Q: What does r2SCAN+rVV10 give for Ba10Bi4O3 (space group No. 139)?
A: The energy of formation is -1.7 eV per atom.

Task: estimate the r2SCAN+rVV10 result for C10H14B2Cl4CuN2O4 (space group No. 2).
Answer: energy of formation -0.6 eV per atom